First-principles data

Crystal & Space group & Functional & Volume [Å³ per atom] \\
\hline
scandium zinc silicide (Sc$_3$Zn$_4$Si$_2$) & P$\bar{6}$2m, no. 189 & PET-OMat-S (machine-learned potential) & 16.8 \\
ordered Cd$_{0.5}$Hg$_{0.5}$Se$_{0.25}$Te$_{0.5}$S$_{0.25}$ & Cm, no. 8 & PBEsol & 30.5 \\